DFT results

r²SCAN run on Y4Zn3Ga (space group R-3m), +1.2% uniaxial strain along [1-100] finished: cell length a = 5.080 Å, unit cell dimension c = 24.70 Å, density = 5.654 g/cm^3, average nearest-neighbor distance ⟨dNN⟩ = 3.058 Å, minimum first-shell distance around Ga = 3.087 Å, longest center-to-vertex distance in the Ga coordination polyhedron = 3.114 Å
r²SCAN run on Si2GeC3 (space group Cm) finished: cell length a = 31.20 Å, b-axis lattice constant = 3.128 Å, unit cell dimension c = 5.415 Å, density = 4.206 g/cm^3, average nearest-neighbor distance ⟨dNN⟩ = 1.896 Å, conventional unit-cell parameter β = 99.98 degrees